DFT results

Compound & Space group & Case & Theory & Result & observed \\
\hline
calcium vanadium oxide (Ca$_2$VO$_4$) & Cmce & - & r²SCAN+U & shear modulus 84 GPa; elastic modulus 214 GPa & - \\
lanthanum yttrium hafnium oxide (LaYHfO$_5$) & Pbca & no spin & r²SCAN+rVV10 & ΔH$_f$ -3.86 eV/atom & - \\
yttrium copper magnesium sulfide (Y$_2$Cu$_2$MgS$_5$) & Cmc2$_1$ & - & r²SCAN+rVV10 & calculated density 4.07 g/cm³; formation energy ΔE$_{cp}$ relative to the most competing phases 43 meV/atom; cohesive energy (E$_{coh}$) 5.01 eV/atom & - \\
MnCo2As & I-4m2 & (112) surface & r²SCAN & surface energy γ 1.05 J/m² & - \\
CoGa2Se3 & P3m1 & - & r²SCAN+rVV10 & ΔH$_f$ -0.42 eV/atom & - \\
lithium manganese gallium telluride (Li$_2$Mn$_2$GaTe$_5$) & P2$_1$ & - & r²SCAN & calculated band-gap energy 0.00 eV & - \\
Ni$_5$Pt$_7$ intermetallic & P4/mmm & - & PBEsol, harmonic & PBEsol frequency of the lowest zone-center optical mode (imaginary given as negative) 69 1/cm; highest Γ-point phonon frequency without LO-TO splitting (PBEsol) 250 1/cm; minimum phonon wavenumber over wave vectors that double the unit cell (DFT-PBEsol, negative when imaginary) 39 1/cm; GGA-PBEsol frequency of the leading phonon instability (negative, 0 if absent) 0 1/cm; highest phonon frequency calculated with PBEsol 258 1/cm; ⟨ω$_{ph}$⟩ from PBEsol 155 1/cm & - \\
TiGeRuO$_6$ & Cmm2 & - & r²SCAN & largest local moment 1.03 μ_B; spontaneous magnetization 0.00 T; unsigned degree of spin polarisation at E$_F$ 3 % & - \\
copper oxide (Cu$_4$O) & Cmme & - & r²SCAN & ΔH$_f$ -0.26 eV/atom & - \\
Pa$_2$OsAl$_3$ intermetallic & P6$_3$/mmc & - & r²SCAN & cell volume per atom 18.7 Å^3/atom & - \\
Al2(P2O6)(O2) & P-1 & - & r²SCAN & bulk modulus K 25 GPa & Al2(P2O6)(O2) (berlinite, P3121): bulk modulus 29.3 GPa (single crystal, 298 K, adiabatic) \\
gallium iridium oxide (Ga$_2$IrO$_6$) & P312 & - & HSE & calculated minimum direct band gap 1.09 eV & - \\
Ti2MnC2H & P4/nmm & - & r²SCAN & ΔH$_f$ -0.66 eV/atom & - \\
VSn$_2$O$_4$F & P2$_1$/c & - & r²SCAN+rVV10 & ΔH$_f$ -2.20 eV/atom & - \\
strontium lutetium silver telluride (SrLuAgTe$_3$) & Cmcm & - & r²SCAN & optical dielectric constant calculated with r2SCAN 8.10 & - \\
manganese iron boride (MnFe$_7$B$_4$) & Amm2 & double counting: fixed, bands: pbesol, kelvin: 600 & PBEsol+DMFT at 600 K with a fixed double counting & DMFT magnetic-ion character of the band-edge states (lesser of the two edge values, 0 if there is no gap or a broad band defines it) 0.00 % & - \\